Calculated properties

HSE12s gives trigonal V2Ru (space group P-3m1) a theoretical band gap of 0.00 eV.

HSE predicts that monoclinic MgZn2Se2Te (space group Cm) has a theoretical band gap of 2.16 eV.

HSE12 gives YAlO3 (space group Pnma) a theoretical band gap of 7.97 eV.

HSEsol gives a (001) slab of monoclinic NiV2S4 (space group C2/m) (d_slab = 15.6 Å) a theoretical band gap of 0.00 eV.

HSE predicts that the (11-20) surface of PtNi2Si3 (space group R3m) (3.7 Å film) has a theoretical band gap of 0.00 eV.

HSE predicts that a (001) slab of orthorhombic Nb3WMo8 (space group Immm) (d_slab = 14.2 Å) has a theoretical band gap of 0.00 eV.

HSE predicts that hexagonal Pt3Pd (space group P63/mmc) has a theoretical band gap of 0.00 eV.

GGA-PBEsol predicts that a (11-20) slab of rhombohedral BaMg2Zn2Ge2 (space group R-3m) (d_slab = 8.9 Å) has a theoretical band gap of 0.00 eV.